Calculated properties

Crystal	Space group	System	Theory	Remark	Result
SrPdGeN	P4/nmm, No. 129	-	DFT-r2SCAN	-	rms electron speed at E_F 0.58 ×10⁶ m/s; logarithmic moment ω_ln of the Eliashberg function 21 meV; root-mean-square phonon energy ħω_2 weighted by electron–phonon coupling 27 meV; product λ⟨ω²⟩ of electron-phonon coupling strength and mean-square phonon energy 270 meV²; phonon energy at 50% of the integrated e-ph coupling strength λ 22 meV; high-energy cut-off of the phonon spectrum 98 meV
CrCoGe	P6_3/mmc, No. 194	-	DFT-PBEsol	-	plasma energy of the carriers of each spin 2.8 eV; N(E_F) per spin 0.48 per eV per atom; λ_e-ph (spin-up and spin-down carriers, each) 0.84; transport electron-phonon coupling constant for each spin channel 0.74
SrCu2GeS4	P3_221, No. 154	at 300 K	DFT-r2SCAN	-	third-order force as a percentage of the second-order force for classical thermal displacements 21; four-phonon percentage of the total scattering rate of heat-carrying phonons 8; off-diagonal contribution to lattice thermal conductivity in percent 12
BiScS3	R3c, No. 161	-	DFT-r2SCAN	-	rms displacement of Bi along c at 298 K 0.108 Å; root-mean-square displacement of bismuth perpendicular to the c axis at 298 K 0.112 Å; rms displacement of Sc along c at 298 K 0.099 Å; root-mean-square displacement of scandium perpendicular to the c axis at 298 K 0.095 Å; rms displacement of S along c at 298 K 0.110 Å; root-mean-square displacement of sulfur perpendicular to the c axis at 298 K 0.101 Å
MgMnTeO6	P312, No. 149	at 300 K	r2SCAN+U	-	third-order force as a percentage of the second-order force for classical thermal displacements 13; four-phonon percentage of the total scattering rate of heat-carrying phonons 4; off-diagonal contribution to lattice thermal conductivity in percent 2
Sc2S3	Pnma, No. 62	at 600 K	DFT-r2SCAN	-	single-grain lattice thermal conductivity κ_l (a axis, 100 nm grain) 1.6 W/m-K; single-grain lattice thermal conductivity κ_l (b axis, 100 nm grain) 1.2 W/m-K; c-axis κ_ph within one 100 nm crystallite 1.2 W/m-K
MgNb2O6	P2_1/c, No. 14	at 300 K	DFT-r2SCAN	-	a-axis lattice thermal conductivity 6.2 W/m-K; κ_L along b 4.3 W/m-K; κ_ph ∥ c 5.1 W/m-K
sillenite-type Bi12TiO20	-	-	DFT-r2SCAN	-	mean coefficient of linear thermal expansion at 100 K 13.2 10⁻⁶/K; mean coefficient of linear thermal expansion at 200 K 16.1 10⁻⁶/K; mean coefficient of linear thermal expansion at 300 K 17.2 10⁻⁶/K; mean coefficient of linear thermal expansion at 400 K 17.7 10⁻⁶/K; mean coefficient of linear thermal expansion at 500 K 18.0 10⁻⁶/K; mean coefficient of linear thermal expansion at 700 K 18.2 10⁻⁶/K
YBiO4	C2/c, No. 15	-	DFT-r2SCAN	-	Frohlich constant for electrons 1.33; polaron binding energy for electrons 74 meV; electron-polaron mass m_pol 0.47 m_0; Fröhlich electron-phonon coupling parameter for holes 4.01; stabilisation energy of the hole polaron 233 meV; m* (hole polaron) 8.8 m_0
low-temperature 2H-BaMnO3	-	-	r2SCAN+U	-	Ba-projected ⟨ω_ph⟩ 91 1/cm; Mn-projected ⟨ω_ph⟩ 341 1/cm; O-projected ⟨ω_ph⟩ 426 1/cm
YBiV2O8	I-4m2	holes	r2SCAN with spin–orbit coupling	-	peak τ-scaled power factor σS²/τ at 300 K 9.5 ×10¹⁰ W/(m K² s); peak τ-scaled power factor σS²/τ at 600 K 21 ×10¹⁰ W/(m K² s); peak τ-scaled power factor σS²/τ at 900 K 27 ×10¹⁰ W/(m K² s)
C4H6ClN3Zn	P2_1/c, No. 14	-	r2SCAN+rVV10	without LO-TO splitting	highest-frequency Γ mode without LO–TO splitting 3140 1/cm